Simulation summary

Ba$_{2}$Au$_{3}$Ge$_{5}$ [Ibam] / a learned potential, quasi-harmonic to first order, on a structure that the potential relaxed and DFT didn't / average linear thermal expansion coefficient at 300 K (machine-learning potential) 16.6 ×10⁻⁶ K⁻¹ / thermodynamic Grüneisen parameter at 300 K computed with a machine-learned interatomic potential 2.09 / constant-volume temperature derivative of pressure at 300 K from a machine-learned force field 3.81 MPa/K / MLIP-predicted coefficient of thermal expansion α$_{a}$ at 300 K 12.8 ×10⁻⁶ K⁻¹ / linear thermal expansion coefficient along the b axis at 300 K from a machine-learned potential 19.4 ×10⁻⁶ K⁻¹ / axial thermal expansivity (1/c)(dc/dT) at 300 K from an ML potential 17.5 ×10⁻⁶ K⁻¹
YC [Pnma] / a learned potential, quasi-harmonic to first order, on a structure that the potential relaxed and DFT didn't / average linear thermal expansion coefficient at 300 K (machine-learning potential) 8.7 ×10⁻⁶ K⁻¹ / mean linear thermal expansion coefficient from 300 to 1000 K predicted by a machine-learning potential 9.7 ×10⁻⁶ K⁻¹ / thermodynamic Grüneisen parameter at 300 K computed with a machine-learned interatomic potential 1.49 / constant-volume temperature derivative of pressure at 300 K from a machine-learned force field 3.26 MPa/K / MLIP-predicted coefficient of thermal expansion α$_{a}$ at 300 K 7.3 ×10⁻⁶ K⁻¹ / linear thermal expansion coefficient along the b axis at 300 K from a machine-learned potential 6.6 ×10⁻⁶ K⁻¹
Th$_{3}$GeC [Cmcm] / PET-OMat, quasi-harmonic to first order (on a structure that the potential relaxed and DFT didn't) / average linear thermal expansion coefficient at 300 K (machine-learning potential) 9.4 ×10⁻⁶ K⁻¹ / thermodynamic Grüneisen parameter at 300 K computed with a machine-learned interatomic potential 1.30 / MLIP-predicted coefficient of thermal expansion α$_{a}$ at 300 K -4.7 ×10⁻⁶ K⁻¹ / linear thermal expansion coefficient along the b axis at 300 K from a machine-learned potential 25.4 ×10⁻⁶ K⁻¹ / axial thermal expansivity (1/c)(dc/dT) at 300 K from an ML potential 7.6 ×10⁻⁶ K⁻¹
RhTeBr [Pnma] / a learned potential, quasi-harmonic to first order, on a structure that the potential relaxed and DFT didn't / average linear thermal expansion coefficient at 300 K (machine-learning potential) 10.7 ×10⁻⁶ K⁻¹ / mean linear thermal expansion coefficient from 300 to 1000 K predicted by a machine-learning potential 11.0 ×10⁻⁶ K⁻¹ / thermodynamic Grüneisen parameter at 300 K computed with a machine-learned interatomic potential 1.05 / constant-volume temperature derivative of pressure at 300 K from a machine-learned force field 1.75 MPa/K / MLIP-predicted coefficient of thermal expansion α$_{a}$ at 300 K 17.7 ×10⁻⁶ K⁻¹ / linear thermal expansion coefficient along the b axis at 300 K from a machine-learned potential 0.9 ×10⁻⁶ K⁻¹
Y2WOs3Al8 [Cmcm] / a learned potential, quasi-harmonic to first order, on a structure that the potential relaxed and DFT didn't / average linear thermal expansion coefficient at 300 K (machine-learning potential) 7.6 ×10⁻⁶ K⁻¹ / mean linear thermal expansion coefficient from 300 to 1000 K predicted by a machine-learning potential 8.2 ×10⁻⁶ K⁻¹ / thermodynamic Grüneisen parameter at 300 K computed with a machine-learned interatomic potential 1.39 / constant-volume temperature derivative of pressure at 300 K from a machine-learned force field 3.08 MPa/K / MLIP-predicted coefficient of thermal expansion α$_{a}$ at 300 K 6.7 ×10⁻⁶ K⁻¹ / linear thermal expansion coefficient along the b axis at 300 K from a machine-learned potential 11.2 ×10⁻⁶ K⁻¹
Ti2WGe2 [P4/mbm] / a learned potential, quasi-harmonic to first order, on a structure that the potential relaxed and DFT didn't / average linear thermal expansion coefficient at 300 K (machine-learning potential) 8.7 ×10⁻⁶ K⁻¹ / mean linear thermal expansion coefficient from 300 to 1000 K predicted by a machine-learning potential 9.3 ×10⁻⁶ K⁻¹ / thermodynamic Grüneisen parameter at 300 K computed with a machine-learned interatomic potential 1.75 / constant-volume temperature derivative of pressure at 300 K from a machine-learned force field 4.29 MPa/K / MLIP-predicted coefficient of thermal expansion α$_{a}$ at 300 K 6.5 ×10⁻⁶ K⁻¹ / linear thermal expansion coefficient along the b axis at 300 K from a machine-learned potential 6.5 ×10⁻⁶ K⁻¹
LaCo$_{5}$P$_{3}$ [Cmcm] / a learned potential, quasi-harmonic to first order, on a structure that the potential relaxed and DFT didn't / average linear thermal expansion coefficient at 300 K (machine-learning potential) 9.0 ×10⁻⁶ K⁻¹ / mean linear thermal expansion coefficient from 300 to 1000 K predicted by a machine-learning potential 9.9 ×10⁻⁶ K⁻¹ / thermodynamic Grüneisen parameter at 300 K computed with a machine-learned interatomic potential 1.76 / constant-volume temperature derivative of pressure at 300 K from a machine-learned force field 4.86 MPa/K / MLIP-predicted coefficient of thermal expansion α$_{a}$ at 300 K 9.6 ×10⁻⁶ K⁻¹ / linear thermal expansion coefficient along the b axis at 300 K from a machine-learned potential 9.9 ×10⁻⁶ K⁻¹
HoGa$_{2}$ [Imma] / a learned potential, quasi-harmonic to first order, on a structure that the potential relaxed and DFT didn't / average linear thermal expansion coefficient at 300 K (machine-learning potential) 14.3 ×10⁻⁶ K⁻¹ / mean linear thermal expansion coefficient from 300 to 1000 K predicted by a machine-learning potential 14.7 ×10⁻⁶ K⁻¹ / thermodynamic Grüneisen parameter at 300 K computed with a machine-learned interatomic potential 1.71 / constant-volume temperature derivative of pressure at 300 K from a machine-learned force field 3.48 MPa/K / MLIP-predicted coefficient of thermal expansion α$_{a}$ at 300 K 12.4 ×10⁻⁶ K⁻¹ / linear thermal expansion coefficient along the b axis at 300 K from a machine-learned potential 17.7 ×10⁻⁶ K⁻¹